Calculated properties

With HSE06+D3(BJ), we obtain for AgBrCl [P2$_1$/m] ([010] axis strained uniaxially by +2%) a theoretical band gap of 0.00 eV.

Calculations on Sc$_5$Co$_4$Ni [P4/mmm] ([100] axis strained uniaxially by +0.8%) with PBEsol (remark: without LO-TO splitting) yield a highest zone-center phonon of 310 cm-1.

Calculations on BaOCl [C2/m] with HSE06+D3 yield a density of 4.356 g/cm³, a mean distance to the nearest neighbour of 2.379 Å, a lattice constant a of 6.999 Å, a lattice constant b of 5.503 Å, a lattice constant c of 7.489 Å and a β of the conventional cell of 93.81 °.

Calculations on VTaO$_5$ [C2/c] with HISS (remark: without LO-TO splitting) yield a highest zone-center phonon of 1078 cm-1.

Calculations on Sc$_3$In$_3$Al$_2$N$_8$ [P2/m] with PBEsol yield a volume of 11.0 Å³/atom.

With MS-PBEl, we obtain for LiZnPO$_4$ (lithium zinc orthophosphate) [I$\bar{4}$] a theoretical band gap of 4.62 eV.

Calculations on LiMgPdSn [F$\bar{4}$3m] with HSE06 yield a theoretical band gap of 0.00 eV.

When ZrN (fcc metal lattice, Fm-3m) is measured, the formation enthalpy is -365.3 kJ/mol (298 K). With r2SCAN, we obtain for ZrN [P-62m] a formation energy of -1.63 eV/atom.